{"compound": "PbZr0.25Ti0.75O3/K0.5Ag0.5NbO3 interface, (001) orientation, at the in-plane lattice constant of SrTiO3", "method": "a dielectric-dependent hybrid + spin-orbit coupling", "hole barrier from PbZr0.25Ti0.75O3 into K0.5Ag0.5NbO3 [eV]": 0.613, "calculated band gap E_g of PbZr0.25Ti0.75O3 [eV]": 2.437, "calculated band gap E_g of K0.5Ag0.5NbO3 [eV]": 2.588}
{"compound": "Fm-3m CeO2(111) on P-3m1 Ge2Sb2Te5(0001)", "method": "r²SCAN+rVV10", "ideal work of separation (W_sep) [J/m^2]": 0.31, "shortest interfacial contact distance [Å]": 3.20, "interface dipole [eV]": 0.06}
{"compound": "Fm-3m PbSe (100) with a Fm-3m K2SnCl6 (100) overlayer", "method": "r²SCAN+rVV10 with HSE06 band edges", "hole barrier from K2SnCl6 into PbSe [eV]": -2.69}
{"compound": "Im-3m Ra (100)/R-3m BaTiF6 (10-10) contact", "method": "r²SCAN+rVV10 with HSE06 band edges", "remark": "this method failed a lab check: a barrier's change between two metals on one substrate", "Schottky barrier Φ_n [eV]": 0.30, "Schottky barrier Φ_p [eV]": 6.34}
{"compound": "Immm Na2PtO2 (001) grown on C2/c ZrMo2O8 (001)", "method": "r²SCAN+rVV10", "ideal work of separation (W_sep) [J/m^2]": 0.75, "shortest interfacial contact distance [Å]": 2.31, "interface dipole [eV]": -2.19}
{"compound": "HfO1.22N0.52/monolayer WSe2 stack", "method": "r²SCAN with hybrid band edges", "remark": "a learned potential made the glass; this method failed its lab check", "CBO (HfO1.22N0.52 minus WSe2) [eV]": 1.164, "VBO (barrier for holes from WSe2 into HfO1.22N0.52) [eV]": 1.382}
{"compound": "P4/nmm CaHI (001) with a F-43m CdTe (100) overlayer", "method": "r²SCAN+rVV10 with HSE06 band edges", "hole barrier from CdTe into CaHI [eV]": 1.69, "electron barrier from CaHI into CdTe [eV]": -0.93}
{"compound": "vertical In2Se3-tet/GeSe heterostructure of monolayers", "method": "r²SCAN+rVV10 with HSE06 band edges", "remark": "this method failed a lab check: barrier for holes", "hole barrier from GeSe into In2Se3-tet [eV]": 0.512}
{"compound": "I-42d AgInS2 (110) with a P-4m2 InGaP2 (112) [zincblende (110)] overlayer, fit 2", "method": "HSE06 hybrid DFT", "remark": "not checked against measurements", "hole barrier from InGaP2 into AgInS2 [eV]": 0.46, "electron barrier from AgInS2 into InGaP2 [eV]": 0.80}
{"compound": "Y0.6Ta0.4O1.9/GaN stack", "method": "r2SCAN meta-GGA", "remark": "a learned potential made the glass", "ρ (insulator) [g/cc]": 6.289, "ε_∞ of the gate dielectric": 3.871}
{"compound": "Fm-3m Ir (111) grown on P-6m2 LiPd (0001)", "method": "r²SCAN+rVV10", "ideal work of separation (W_sep) [J/m^2]": 3.79, "shortest interfacial contact distance [Å]": 2.67, "Φ(Ir) − Φ(LiPd) [eV]": 1.83}
{"compound": "I4/mmm WSi2 (001) grown on P63mc ZnO (10-10)", "method": "r²SCAN+rVV10", "shortest interfacial contact distance [Å]": 1.71, "interface dipole [eV]": 0.29}